Calculated properties

We ran WC on Mg₄SeSTe₂ [Pm, no. 6] (remark: doubtful: it includes the strain energy of another functional's geometry) and found that its ΔH_mix relative to Mg₂SeTe (Pmn21) and Mg₂STe (Pmn21) is 1.499 meV per atom.